a 4-atom Co cluster on monolayer MoSe2, unreacted with the surface | rev-vdW-DF2 (remark: the same calculation in r2SCAN+rVV10 missed its lab check; rests on an intact structure that is metastable against reacting with the surface) | energy of the heaped or upright form less the flat-lying form: -1.03 eV